When a defect pair of Au on a lattice site and B on a lattice site in diamond cubic silicon (charge 0, spin 1, about C1 symmetry, nucleus: Si with 4 Si at 2.35 to 2.39 Å, 3.6 Å from the atom with the most spin) is calculated with r2SCAN on HSE06 geometries (remark: the ground state is unsure), the Voronoi spin population of the atom is 0.046 electrons. We ran DD-PBE0 on HSE06 geometries on a defect pair of an Al dopant on a Si site and the C self-interstitial in 4H-silicon carbide (P6_3mc, No. 186) (4H polytype, charge 0, spin 1/2, on the quasi-cubic site of Si, about Cs symmetry, nucleus: Si with 4 C at 1.85 to 1.90 Å, 4.54 Å from the atom with the most spin, mean of 2 alike) and found that its Voronoi spin population of the atom is 0.005 electrons. When a defect pair of a C dopant on a N site and a P dopant on a Si site in beta-silicon nitride (charge +1, spin 1/2, on the N site with 3 Si at a mean 1.73 Å, about Cs symmetry, nucleus: Si with 4 N at 1.72 to 1.78 Å, 4.28 Å from the atom with the most spin, mean of 2 alike) is calculated with HSE06, the Voronoi spin population of the atom is 0.002 electrons and the p-orbital spin population in the atom's PAW sphere is 0.001 electrons. We ran HSE06 on a defect pair of a N dopant on an O site and a N dopant on an O site in monoclinic hafnium oxide (P2_1/c, No. 14) (charge +1, spin 1/2, on the O site with 3 Hf at a mean 2.08 Å and the O site with 3 Hf at a mean 2.08 Å, about C1 symmetry, nucleus: Hf with 5 O at 2.09 to 2.17 Å and 2 N at 2.10 to 2.19 Å, 2.1 Å from the atom with the most spin) and found that its Voronoi spin population of the atom is 0.000 electrons and its atomic d spin population ρ_d (PAW sphere) is -0.004 electrons.